{"compound": "Cd2Al2Te4Se", "space_group": "P-3m1", "method": "PET-OMat-S+D3(BJ) (machine-learned potential)", "bulk modulus [GPa]": 34}
{"compound": "Ir2NiSn", "space_group": "P4/mmm", "method": "optB88-vdW", "density of states within about 0.2 eV of the Fermi level [states/eV per atom]": 0.980, "mean Fermi velocity [10⁵ m/s]": 2.833}
{"compound": "Cs4KCuO2S", "space_group": "P4/mmm", "method": "HSE06", "volume [Å³/atom]": 34.0}
{"compound": "LiLaTe2", "space_group": "R-3m", "method": "HLE17", "hole mass (harmonic mean over directions) [m_e]": 1.161}
{"compound": "Y4SeTe5", "space_group": "C2/m", "system": "ε_biax = -1.2% in the (010) plane", "method": "HSE06", "remark": "doubtful", "theoretical smallest direct gap [eV]": 0.325}
{"compound": "SrP", "space_group": "P6_3/mmc", "system": "initial structure: wurtzite", "method": "PBEsol", "density of states within about 0.2 eV of the Fermi level [states/eV per atom]": 1.634, "mean Fermi velocity [10⁵ m/s]": 1.870, "energy relative to the C2/m structure [meV/atom]": 435.6}
{"compound": "Y3Sc3C2", "space_group": "C2", "method": "HSE06", "remark": "doubtful: it includes the strain energy of another functional's geometry", "formation energy [eV/atom]": -0.30}
{"compound": "Ru4Co5", "space_group": "I4/mmm", "method": "PBEsol", "elastic constant C13 [GPa]": 206.6, "elastic constant C33 [GPa]": 446.4, "elastic constant C44 [GPa]": 229.8, "largest spin moment on one atom [μB]": 0.379, "Poisson's ratio (Hill average)": 0.247, "longitudinal speed of sound in a polycrystal [km/s]": 6.900}
{"compound": "NbAu2", "space_group": "P6/mmm", "system": "ε_biax = -3% in the (11-20) plane", "method": "PBEsol", "density of states within about 0.2 eV of the Fermi level [states/eV per atom]": 0.308, "energy relative to the unstrained cell [meV/atom]": 41.43, "mean in-plane stress, positive in tension [GPa]": -14.24}
{"compound": "Li2CdSiTe4", "space_group": "P1", "method": "SevenNet-0 (machine-learned potential)", "formation energy [eV/atom]": -0.49}
{"compound": "TaSe2", "space_group": "R-3m", "method": "SevenNet-l3i5 (machine-learned potential)", "remark": "doubtful: it includes the strain energy of another functional's geometry", "formation energy [eV/atom]": -0.78}
{"compound": "Sc2Cu2Al2InSn", "space_group": "Cmmm", "system": "ε_biax = +1.5% in the (100) plane", "method": "HSE06", "density of states within about 0.2 eV of the Fermi level [states/eV per atom]": 0.362, "energy relative to the unstrained cell [meV/atom]": 4.564, "mean in-plane stress, positive in tension [GPa]": 2.543}